Calculated properties

Ag2 Au1 Sb4 in C2/m, No. 12, using the Ag<sub>2</sub>AuIn<sub>4</sub> cell parameters / r²SCAN / density of electronic states g(E) within roughly 0.2 eV on either side of the Fermi level: 0.447 states/eV per atom
Al2 In3 N7 Sc2 in I4mm, No. 107 / GW (G0W0@r2SCAN) / calculated E<sub>g</sub>: 1.15 eV
P2 Sn1 in Pa-3, No. 205 / PBEsol+SOC (remark: doubtful: it includes the strain energy of another functional's geometry) / E<sub>f</sub>: -0.04 eV per atom
Bi1 O1 Sc3 in Pm-3m, No. 221, using the Sc<sub>3</sub>InO cell parameters / MACE-MPA-0 (machine-learned potential) / incompressibility: 112 GPa